We ran harmonic transition-state theory on RPBE//rev-vdW-DF2 on the reaction HCOOH* → HCOO* + H* on Ru(0001) precovered with 1.9 (EtCp) per nm² (1.59 nm² cell) (remark: any barrier to entering the layer is left out) and found that its log₁₀ of the reaction probability per gas-surface collision at 300 °C, without blocking by the layer is -5.3.

When SiH4* → SiH3* + H* on acac-precovered Rh(111) (1.3 acac/nm²) (1.57 nm² cell, acac: acetylacetonate) is calculated with harmonic transition-state theory on r²SCAN+rVV10//rev-vdW-DF2 (remark: the same calculation in rev-vdW-DF2 missed its lab check on clean surfaces' barriers; the path may rise further; only an estimate, as no saddle converged; the slab's lower magnetic state isn't used; further bonds break past the saddle), the log₁₀ of the reaction probability per gas-surface collision at 300 °C, without blocking by the layer is -0.6.

We ran harmonic transition-state theory on rev-vdW-DF2 on the elementary step N2H4* → NH2NH* + H* on Br-covered Mo(110) with 6.2 preadsorbed Br atoms per nm² (simulation cell of 1.12 nm² in the surface plane) (remark: this method missed its lab check on clean surfaces' barriers; any barrier to entering the layer is left out) and found that its log₁₀ of the reaction probability per gas-surface collision at 300 °C, without blocking by the layer is 0.0.